Calculated properties

Task: estimate the r²SCAN with HSE06 band edges result for Al on Zr's site in CaY2ZrO6 (R3) (remark: further charges may be stable).
Answer: acceptor ionization energy (0/-1) 1.58 eV and (0/-1) CTL below the CBM 4.65 eV